Relaxed structures from a DFT study of F on C's site next to Si on C's site in SiC (P63mc); 4H polytype, on the quasi-cubic site of C and the quasi-cubic site of C

They can include metastable forms, forms that only their symmetry keeps from distorting, and reference structures, such as a clean host or a free molecule. Many lattices were held, and may come from another functional. Learned potentials proposed many of the starting structures, and made any amorphous part.

A supercell with the defect (78 C, 1 F and 81 Si atoms, net moment 1 μB), relaxed in HSE06:
160
Lattice="-6.1558 10.6622 0 7.6948 -2.6655 -10.0772 -12.3116 -5.3311 0" pbc="T T T"
Si -1.539 2.666 -10.058
Si 4.596 2.671 -10.055
Si -1.511 -2.663 -10.026
Si -6.194 0.02 -10.011
Si -3.081 0.026 -9.997
Si 0.017 -0.007 -10.045
Si -4.633 2.688 -10.032
C 4.589 -2.65 -8.25
C -6.178 -5.317 -8.218
C -3.051 -5.318 -8.213
C -7.708 -2.665 -8.172
C -4.618 -2.665 -8.18
C 1.54 -2.666 -8.186
C -9.226 -0.001 -8.222
C 0.008 -0.005 -8.162
C 3.074 0 -8.194
C -10.764 2.678 -8.231
C -7.681 2.671 -8.2
C -4.613 2.681 -8.153
C -1.541 2.664 -8.179
C 1.535 2.654 -8.209
C -6.151 5.335 -8.184
C -3.085 5.336 -8.203
C -0.003 5.315 -8.236
C -1.521 -2.669 -8.148
C -6.166 0.003 -8.14
C -3.082 0.012 -8.127
Si -4.616 -6.164 -7.656
Si -0.039 7.114 -7.701
Si -3.074 -3.554 -7.551
Si -6.162 -3.549 -7.558
Si 4.611 -0.887 -7.579
Si -9.211 1.767 -7.616
Si -0.001 1.778 -7.554
Si 3.071 1.772 -7.557
Si -7.689 4.444 -7.561
Si -1.559 4.436 -7.592
Si 1.557 4.43 -7.613
Si -3.08 7.11 -7.572
Si 0.008 -3.558 -7.54
Si -7.702 -0.891 -7.543
Si -4.62 -0.893 -7.533
Si -1.535 -0.889 -7.532
Si 1.543 -0.893 -7.55
Si -6.152 1.782 -7.539
Si -3.078 1.788 -7.526
Si -4.616 4.452 -7.544
C -12.367 1.805 -5.862
C -10.779 4.505 -5.803
C -7.701 -6.216 -5.682
C -9.237 -3.555 -5.665
C -6.164 -3.554 -5.661
C -3.079 -3.576 -5.651
C -10.737 -0.902 -5.738
C -7.699 -0.882 -5.654
C 1.541 -0.892 -5.658
C -9.235 1.782 -5.707
C 0.002 1.779 -5.659
C -7.695 4.434 -5.667
C -4.616 4.449 -5.653
C -1.562 4.437 -5.711
C -6.153 7.1 -5.652
C -3.08 7.113 -5.67
C -4.613 -0.903 -5.646
C -1.535 -0.898 -5.645
C -6.155 1.776 -5.649
C -3.073 1.78 -5.64
Si -10.816 2.702 -5.5
Si 0.012 5.356 -5.301
Si -6.163 -5.334 -5.06
Si -1.546 8.008 -5.062
Si -7.699 -2.662 -5.037
Si -4.617 -2.683 -5.032
Si -1.542 -2.681 -5.036
Si -9.236 0.01 -5.037
Si -6.146 -0.007 -5.035
Si -3.073 -0.005 -5.033
Si 0.003 -0.002 -5.037
Si 3.077 0.004 -5.043
Si -7.69 2.668 -5.033
Si -4.61 2.671 -5.029
Si -1.53 2.676 -5.037
Si 1.542 2.67 -5.046
Si -9.245 5.297 -5.049
Si -6.159 5.326 -5.035
Si -3.076 5.342 -5.039
Si -4.619 7.996 -5.037
F -11.072 2.91 -3.912
C -9.238 -5.32 -3.158
C -10.732 -2.7 -3.154
C -7.685 -2.666 -3.15
C -6.092 -0.027 -3.152
C 0.001 -0.009 -3.151
C -7.631 2.637 -3.15
C -13.913 2.735 -3.154
C -12.329 5.325 -3.154
C -6.182 5.314 -3.151
C -7.716 7.95 -3.151
C -4.638 7.996 -3.15
C -4.609 -2.711 -3.146
C -9.124 -0.002 -3.147
C -3.063 -0.021 -3.15
Si -12.141 0.21 -3.139
C -4.59 2.664 -3.146
C -1.536 2.659 -3.147
C -9.287 5.189 -3.144
C -3.134 5.34 -3.147
Si -10.757 -4.454 -2.533
Si -7.698 -4.435 -2.523
Si -12.268 -1.893 -2.461
Si -9.213 -1.766 -2.514
Si -6.136 -1.799 -2.523
Si -3.084 -1.803 -2.53
Si -7.601 0.861 -2.523
Si -4.587 0.884 -2.529
Si -1.538 0.878 -2.532
Si -6.131 3.543 -2.522
Si -15.425 3.591 -2.526
Si -3.066 3.566 -2.518
Si -10.779 6.164 -2.513
Si -7.739 6.153 -2.531
Si -4.662 6.217 -2.525
Si -6.177 8.867 -2.533
Si -14.029 1.012 -2.434
Si -9.196 3.375 -2.389
Si -12.455 3.62 -2.369
Si -10.345 1.208 -2.315
C -10.763 -4.435 -0.638
C -12.305 -1.795 -0.581
C -9.224 -1.759 -0.621
C -6.152 -1.777 -0.627
C -13.888 0.922 -0.554
C -7.678 0.889 -0.617
C -4.617 0.895 -0.641
C -1.54 0.891 -0.64
C -6.152 3.547 -0.627
C -15.402 3.565 -0.628
C -3.077 3.567 -0.626
C -13.85 6.233 -0.624
C -10.778 6.204 -0.614
C -7.706 6.203 -0.639
C -4.631 6.218 -0.63
C -9.24 8.878 -0.64
C -6.164 8.883 -0.642
C -10.723 0.918 -0.495
C -12.357 3.578 -0.508
C -9.214 3.561 -0.53
Si -10.753 -2.661 -0.006
Si -7.692 -2.657 0
Si -12.308 0.012 -0.003
Si -6.145 -0.002 -0.001
Si -3.091 0.002 -0.043
Si 0.006 0.004 -0.042
Si -4.614 2.666 -0.008
Si -1.55 2.668 -0.012
Si -15.384 5.338 -0.011
Si -6.166 5.319 -0.016
Si -10.777 7.99 -0.013
Si -7.702 7.98 -0.041
Si -4.624 7.997 -0.026
